reaction Al(N(CH3)2)(EtCp)* → Al(EtCp)* + N(CH3)2* on Al/Ni-terminated NiAl(110) by harmonic transition-state theory on rev-vdW-DF2 (remark: this method missed its lab check on barriers) => log₁₀ of the forward rate constant kf (s⁻¹) at 200 °C 5.5, log₁₀ of the forward rate constant kf (s⁻¹) at 300 °C 6.8, log₁₀ of the forward rate constant kf (s⁻¹) at 400 °C 7.7, 300 °C reverse rate constant per site at unit coverages, log10(k/s⁻¹) 9.9
amorphous In-Zn oxide (In:Zn = 2:1), O atom (neighbours Zn at 1.99 Å (which has 4 O), Zn at 2.00 Å (4 O), In at 2.06 Å (5 O), In at 2.12 Å (5 O); 2.47 Å from the defect) at an O vacancy holding two H (charge +1; as two H on metals; the missing O was bonded to 3 In and 1 Zn; nearest metals In at 2.2 Å, In at 2.2 Å, In at 2.5 Å, Zn at 2.6 Å and In at 3.3 Å) by r²SCAN (remark: a learned potential made the glass; the structure isn't a minimum in HSE06; this form is never the stable one in HSE06) => s contribution to the local spin moment in the PAW sphere 0.003 electrons, p-electron spin moment of the atom within its PAW sphere 0.098 electrons
SF₆/(2×2)-O/Ir(111) with a quarter monolayer of fcc-site O, molecular adsorption, coverage 0.98 nm⁻² by r2SCAN+rVV10 => shortest adsorbate-surface F(ads)···Ir(surf) contact (non-bonded) 3.03 Å, largest change in S–F bond distance upon adsorption 0.012 Å
SiF₃N(CH₃)₂* → SiF₂N(CH₃)₂* + F* on the Si-terminated Mo₃Si(110) surface by RPBE//rev-vdW-DF2 (remark: not checked against measurements) => reaction energy for separately adsorbed reactants and products -0.64 eV
amorphous oxide of In and Ga in the atomic ratio 1:1, O atom (bonded to 1 In and 2 Ga; 3.23 Å from the defect) at an O vacancy (charge 0; the missing O was bonded to 2 In and 1 Ga; nearest metals In at 1.8 Å, In at 2.3 Å, Ga at 3.0 Å, Ga at 3.1 Å and Ga at 3.3 Å) by r²SCAN (remark: not checked against measurements; a learned potential made the glass; with the core hole its sign may differ) => initial-state O 1s core-level binding energy shift relative to the O average in the defect-free film -0.20 eV, change in the atom's initial-state O 1s binding energy on introducing the defect 0.16 eV
zinc monoxide, missing O atom complexed with an interstitial H atom (v(O)–Hᵢ), total magnetic moment 1 μB for q = +2 and 0 μB for q = +1, metastable configuration at q = +1 by HISS (remark: one charge is never the lowest (negative U); the pair isn't bound at some charges; such values missed their lab check) => reorganisation energy λ for q = +2, starting at the q = +1 equilibrium geometry 1.27 eV, mean number of phonons emitted (Huang–Rhys factor) on relaxing in charge state +2 from the charge +1 geometry 74, effective phonon energy at charge +2, +2/+1 configuration coordinate 15 meV, reorganisation energy λ for q = +1, starting at the q = +2 equilibrium geometry 1.24 eV, mean number of phonons emitted (Huang–Rhys factor) on relaxing in charge state +1 from the charge +2 geometry 59, effective phonon energy at charge +1, +2/+1 configuration coordinate 19 meV
antipolar orthorhombic (Pbca) ZrO2 with Si on 12.5% of the cation sites, with the dopants clustered on neighbouring sites, Zr₂₈Si₄O₆₄ supercell, cell shape and volume relaxed to zero stress by GGA-PBEsol (remark: not checked against measurements) => shortest lattice parameter of the pseudocubic cell 4.993 Å, intermediate pseudocubic lattice constant 5.038 Å, longest pseudocubic axis 5.201 Å
aluminium nitride, substitutional C impurity at the Al site (C(Al)), ground-state configuration in each charge state by DD-r2SCAN (remark: not checked against measurements) => relaxation volume ΔV_rel of the -1 charge state, Fermi energy at the valence band edge -5.1 Å^3, relaxation volume (charge state -1, electron reservoir at the CBM) -12.2 Å^3, strain derivative of the defect formation energy, dE_f/dε, for biaxial tension in the (001) plane, q = -1, EF at the VBM -20 meV/%, minimum ∂E_form/∂ε over orientations, uniaxial tension along [100] with lateral relaxation, charge state -1, Fermi level at Ev -56 meV/%, maximum strain derivative of the defect formation energy over orientations, uniaxial tension along [100], charge state -1, Fermi level at the VBM 90 meV/%
gas-phase reaction [Ga(NEt2)3]2 → 2 Ga(NEt2)3 by a collision-limit estimate on r2SCAN-D4//PBE0-D3(BJ) (remark: not checked against measurements) => log10 of an upper bound on the high-pressure rate constant in s⁻¹ at 200 °C 7.4, log10 of an upper bound on the high-pressure rate constant in s⁻¹ at 300 °C 9.9, log10 of an upper bound on the high-pressure rate constant in s⁻¹ at 400 °C 11.6
the gas-phase reaction ZnMe(nBu) → ZnHMe + C4H8, C4H8: 1-butene by transition-state theory on r2SCAN-D4//PBE0-D3(BJ) (remark: not checked against measurements) => log10 of the high-pressure-limit unimolecular rate constant k∞ in s⁻¹ at 200 °C -5.8, log10 of the high-pressure-limit unimolecular rate constant k∞ in s⁻¹ at 300 °C -2.6, log10 of the high-pressure-limit unimolecular rate constant k∞ in s⁻¹ at 400 °C -0.2
initially bare amorphous InGaZnO₄ slab with 0.9 O/nm² removed and 2 Cl added in place of each, in-plane supercell area: 1.16 nm2 by r2SCAN+rVV10 (remark: one patch of a glass that a learned potential made) => initial-state mean Bader charge of the surface zinc atoms that go on to bond 1 added Cl 1.29 e, mean net atomic charge (Bader) after modification, surface Zn with 1 added Cl neighbors 1.28 e, mean d(Zn–O) of intact back bonds, pre-modification, surface Zn receiving 1 added Cl 1.950 Å, mean bond distance from surface Zn carrying 1 added Cl to its back-bonded O neighbors, intact bonds, after modification 1.952 Å
Ruddlesden-Popper-type Sr₂TiO₄, (001) layer biaxially strained by +0.5%, I4/mmm space group by r2SCAN+rVV10 (remark: not checked against measurements) => average bond length at the Sr sites 2.664 Å, min. Sr bond length 2.462 Å, Sr-site ECoN 8.6, Δr_max(Sr) from the ideal site 0.03 Å, average bond length at the Ti sites 1.958 Å, min. Ti bond length 1.948 Å
thermal ALD of TaN on N-terminated ε-TaN(10-11) from TaF5, then (CH3)2NNH2, doses: 10 Pa for 2 s then 100 Pa for 10 s, with 5 s purges by a mean-field microkinetic model on RPBE//rev-vdW-DF2 (worse than guessing on published processes) (remark: this model missed its lab check; the model lacks some of a nitride's states, so a lack of growth may be false; no growth of TaN, with solid TaC favoured; that may be false, as this functional puts deposition too far uphill) => net number of N atoms deposited per unit area per cycle at 100 °C 0.00 atoms/nm², net number of Ta atoms deposited per unit area per cycle at 100 °C 0.00 atoms/nm²
carbon-doped oxide (SiCOH) with one CH3 per Si (amorphous Si₂₂C₂₂O₃₃H₆₆ model), reaction Si-O + HCl → Si-Cl + H-O of one molecule with one Si-O bond, at the product geometry following scission of a representative 1.63 Å bond in a 145° Si–O–Si linkage, attacked Si originally attached to 3 O and 1 C, leaving-group O to 2 Si by r2SCAN+rVV10 (remark: the glass is a bond-switching model) => atoms-in-molecules (AIM) charge on the Si undergoing attack 3.06 e, net Bader charge on the departing O -1.48 e, net atomic charge of the molecule's Cl from Bader analysis -0.77 e, Bader charge of the transferred hydrogen 0.65 e
monoclinic hafnium zirconate (#7), O self-interstitial complexed with the O self-interstitial (Oᵢ–Oᵢ), polar orthorhombic phase, Hf and Zr in alternate (001) planes, charge -1, spin 1/2, about C1 symmetry, nucleus: O with 1 O at 1.43 Å, 1 Hf at 2.09 Å and 2 Zr at 2.14 to 2.82 Å, part of the defect, 2.75 Å from the atom with the most spin by PBEsol on HSE06 geometries (remark: this charge is never the stable one) => ¹⁷O A_iso 0.26 MHz, anisotropic ¹⁷O hyperfine coupling constant b (A∥ = a + 2b) -0.42 MHz, ¹⁷O nuclear quadrupole coupling e²Qq/h -17.5 MHz, site spin magnetisation (Voronoi-cell integration) 0.000 electrons
clean Ru(0001) compared with amorphous HfO₂ with an OH density of 6.7 nm⁻², initial uptake of bis(ethylcyclopentadienyl)ruthenium after the inhibitor acetylacetone (enol) (100 Pa; a layer with a one-molecule gap in each cell wherever it stays), gas-phase precursor at a pressure of 10 Pa by transition-state theory on optB88-vdW//r2SCAN+rVV10 (no better than guessing on published processes) (remark: r2SCAN+rVV10 missed its lab check on sticking probabilities; first steps on ideal surfaces, not a film's selectivity; one patch of a glass that a learned potential made; this approach missed its lab check on selectivity; uptake on HfO2 is rough; uptake on Ru(0001) may be too high) => orders of magnitude by which uptake on Ru(0001) is faster than on HfO₂ at 150 °C 30.9, orders of magnitude by which uptake on Ru(0001) is faster than on HfO₂ at 250 °C 25.5, orders of magnitude by which uptake on Ru(0001) is faster than on HfO₂ at 350 °C 21.5
a Ga dangling bond (backed by two As and one O) near the interface of Al2O3 on cation-terminated In0.5Ga0.5As(001), 0.5 Å into the In0.5Ga0.5As from interface 1, the upper cation-terminated (001) face of In0.5Ga0.5As against Al2O3, total charge -1, reaction: Ga-H + H in a bond of the channel → bare Ga + H2 by HSE06 + transition-state theory with a kT/h prefactor (remark: one path at one site in one model; the bonds that change differ from those named; not checked against measurements) => log₁₀ of the forward reaction rate (s⁻¹) including zero-point energy at 125 °C 6.6, log₁₀ of the forward reaction rate (s⁻¹) including zero-point energy at 400 °C 9.4, decadic logarithm of the ZPVE-corrected rate constant of the reverse reaction in s⁻¹ at 125 °C 8.7, decadic logarithm of the ZPVE-corrected rate constant of the reverse reaction in s⁻¹ at 400 °C 10.6
hydrogenated amorphous silicon carbonitride (SiCN:H) with 39% H (modelled as Si36N22C28H54), reaction Si-C + CH3OH → Si-OCH3 + H-C of one molecule with one Si-C bond, at one 1.89 Å bond picked for a low product, with the attacked Si bonded to 1 H, 1 N and 2 C, and the leaving C to 1 H and 3 Si at angles of 90°, 110° and 146° to the bond by r2SCAN+rVV10 (remark: barely checked against measurements; the glass is a bond-switching model; probably about 0.2 eV too low, to judge by coupled cluster on molecules) => energy of the activated complex relative to the free gas and the bare glass 1.14 eV, activation energy Ea from the lowest-energy pre-reaction state at the bond 1.73 eV
gas-phase reaction InH2(SH) → InH + H2S by CCSD(T)//PBE0-D3(BJ) (remark: not checked against measurements) => ΔH_rxn at 298 K 84.9 kJ mol⁻¹
amorphous oxide with a metal composition of In:Ga:Zn = 3:1:2, Zn atom (neighbours O at 1.98, 2.00, 2.09 and 2.33 Å; H at 1.67 Å; nearest metal Ga at 2.99 Å; 1.67 Å from the defect) at an O vacancy holding one H (charge -1; as H on metal; the missing O was bonded to 2 In, 1 Ga and 1 Zn; nearest metals Ga at 1.9 Å, Zn at 1.9 Å, In at 2.1 Å, In at 2.3 Å and In at 3.7 Å) by HSE06 ΔSCF on r2SCAN geometries (remark: not checked against measurements; a learned potential made the glass; metals trap two of the electrons, and in HSE06 such forms are almost never as stable as charge +1; without the cell's charged background, about 0.2 eV higher per unit of positive charge) => Zn 2p chemical shift in binding energy, referenced to the average of all Zn sites in the defect-free film 0.21 eV
PtSi (Pnma), free-standing 0.6 nm thick (001) film, 8 atomic layers, both faces Si-terminated and cut 0.66 Å above the next Pt layer by PBEsol on rescaled r2SCAN geometries (remark: not checked against measurements) => excess energy with respect to bulk at 0 K 0.533 eV atom⁻¹, excess energy per unit nominal surface area at 0 K 1.70 J/m2
NH₂/NH-terminated β-Si₃N₄(0001) (6.0 NH₂/nm², 6.0 NH/nm²), etch step (*N)2(*NH)SiF + HF(g) → (*N)2SiF2···*NH2 (HF adding across the Si-N back bond (to *NH); biaxially strained by -2%), lateral cell size: 1.44 nm² by rev-vdW-DF2//r2SCAN+rVV10 (remark: r2SCAN+rVV10 missed its lab check on barriers; a lower path may exist) => barrier height ΔE‡ above the adsorbed pre-reaction complex 1.18 eV, ΔE‡ measured from the separated reactants 0.72 eV, reverse barrier 0.49 eV
reaction [Cd(H₂O)₇]²⁺ + C₆H₅N₃ ⇌ [Cd(C₆H₅N₃)(H₂O)₅]²⁺ + 2 H₂O in aqueous solution, ligand, in any protonation state: benzotriazole by ωB97M-V/C-PCM//B3LYP-D4 with no outer waters (remark: the same calculation in ωB97M-V/SMD missed its lab check) => log K for binding at 25 °C 1.9
amorphous In–Sn mixed oxide, In:Sn = 5:1 in at.% by r²SCAN (remark: a learned potential made the glass; not checked against measurements) => mean Bader partial charge of indium 1.94 e, mean Bader partial charge of tin 2.53 e, mean Bader partial charge of oxygen -1.29 e
gaseous YCl3(CO), name: carbonyltrichloroyttrium by B2GP-PLYP-D3(BJ)//ωB97X-D3(BJ) (remark: not checked against measurements) => IP_vert 11.09 eV, adiabatic IP 10.36 eV, VEA 0.74 eV, AEA 1.79 eV, negative-ion vertical detachment energy 2.50 eV
monolayer h-BN, reaction HfCl4 → HfCl3* + Cl* (dissociative adsorption), computational cell spanning 1.35 nm^2 by r2SCAN+rVV10 (remark: this method missed its lab check on barriers; the saddle may be that of another motion) => intrinsic activation energy (adsorbed state to transition state) 2.71 eV, E(TS) − E(separated reactants) 2.30 eV, reverse barrier 0.17 eV, effective activation barrier E_eff (maximum height of any state above any preceding state) 2.71 eV
Mn–Zr pair (neutral atoms, isolated), lowest-energy electronic solution found, vs. two non-interacting atoms by scalar-relativistic ωB97M-V (remark: not checked against measurements) => two-body interaction energy at 2 Å separation 0.107 eV
alpha-quartz silicon(IV) oxide, interstitial Ag atom (Agᵢ), ground-state configuration in each charge state by HSE (remark: energies and stresses disagree on it; not checked against measurements) => relaxation volume ΔV_rel of the +2 charge state, Fermi energy at the valence band edge 7.7 Å^3, relaxation volume (charge state +2, electron reservoir at the CBM) 41.4 Å^3
amorphous oxide with a metal composition of In:Ga:Zn = 2:1:1, In atom (neighbours O at 2.14, 2.19, 2.20, 2.22, 2.31 and 2.34 Å; nearest metal In at 3.30 Å; 4.3 Å from the defect) at an O vacancy (charge +1; the missing O was bonded to 3 In and 1 Zn; nearest metals In at 1.9 Å, Zn at 2.2 Å, In at 2.3 Å, In at 2.4 Å and Ga at 3.3 Å) by r²SCAN (remark: a learned potential made the glass; this form is never the stable one in HSE06) => s contribution to the local spin moment in the PAW sphere 0.003 electrons, p-electron spin moment of the atom within its PAW sphere 0.003 electrons, atomic d spin population ρd within the PAW radius 0.001 electrons
[FeF(OH)(H₂O)₄](aq), high-spin octahedral, S = 2 by B3LYP-D4/C-PCM with no outer waters => length of the O–H bond to the most positive H atom 0.970 Å, zero-point vibrational energy 282.4 kJ mol⁻¹, coordination number of iron 6
H-covered (112̄0) surface of 4H-SiC, reaction H* + H* → H2(g) (recombinative desorption) at two bonded surface atoms (Si-H and C-H), 1.07 nm² simulation cell by HSE06-D3(BJ)//r2SCAN+rVV10 (remark: r2SCAN+rVV10 missed its lab check on barriers) => activation barrier 3.52 eV, reverse barrier height with respect to the products in their adsorbed state 0.48 eV
bare W(110) versus methylated amorphous SiO2 (a model of SiOCH), with 2.8 Si-CH3 and 1.4 OH per nm², initial uptake of pentakis(dimethylamido)tantalum after the inhibitor acetylacetone (enol) (100 Pa; a full layer wherever it stays), precursor at 10 Pa by transition-state theory on optB88-vdW//r2SCAN+rVV10 (no better than guessing on published processes) (remark: r2SCAN+rVV10 missed its lab check on sticking probabilities; first steps on ideal surfaces, not a film's selectivity; one patch of a glass that a learned potential made; the slab may have a lower form; this approach missed its lab check on selectivity; uptake on W(110) may be too low) => orders of magnitude by which uptake on W(110) is faster than on SiOCH at 150 °C -60.2, orders of magnitude by which uptake on W(110) is faster than on SiOCH at 250 °C -50.6, orders of magnitude by which uptake on W(110) is faster than on SiOCH at 350 °C -44.1